Computed values

4H-SiC, P dopant on a Si site paired with a Mg dopant on a Si site, 4H polytype, charge +1, spin 1, on the quasi-cubic site of Si and the quasi-cubic site of Si, about C1 symmetry, nucleus: Si with 4 C at 1.85 to 1.89 Å, 3.77 Å from the atom with the most spin
functional: HSE
remark: the isotropic part lacks core polarization
eigenvalue of A(²⁹Si) closest to zero: 14.4 MHz
intermediate-magnitude principal value of the ²⁹Si hyperfine tensor: 14.6 MHz
silicon-29 hyperfine interaction along the principal axis of strongest coupling: 15.3 MHz

diamond cubic Si (space group Fd-3m), Au on Si's site next to Sn on Si's site, charge +1, spin 1, about C3v symmetry, nucleus: Si with 4 Si at 2.35 to 2.36 Å, 5.94 Å from the atom with the most spin, mean of 6 alike
functional: HSE
remark: the ground state is unsure; the isotropic part lacks core polarization
eigenvalue of A(²⁹Si) closest to zero: -5.20 MHz
intermediate-magnitude principal value of the ²⁹Si hyperfine tensor: -5.42 MHz
silicon-29 hyperfine interaction along the principal axis of strongest coupling: -12.1 MHz

α-quartz SiO₂ (space group P3₂21), interstitial H atom paired with a S dopant on an O site, charge 0, spin 1/2, about C1 symmetry, nucleus: Si with 3 O at 1.60 to 1.61 Å and 1 S at 2.08 Å, 2.91 Å from the atom with the most spin
functional: HSE
remark: this charge is never the stable one; the isotropic part lacks core polarization
eigenvalue of A(²⁹Si) closest to zero: -5.86 MHz
intermediate-magnitude principal value of the ²⁹Si hyperfine tensor: -6.37 MHz
silicon-29 hyperfine interaction along the principal axis of strongest coupling: -11.4 MHz

β-Si₃N₄ (space group P6₃/m), Y dopant on a Si site, charge -2, spin 1/2, about Cs symmetry, nucleus: Si with 4 N at 1.72 to 1.73 Å, 7.54 Å from the atom with the most spin
functional: HSE
remark: this charge is never the stable one; the isotropic part lacks core polarization
eigenvalue of A(²⁹Si) closest to zero: -9.58 MHz
intermediate-magnitude principal value of the ²⁹Si hyperfine tensor: -9.67 MHz
silicon-29 hyperfine interaction along the principal axis of strongest coupling: -11.3 MHz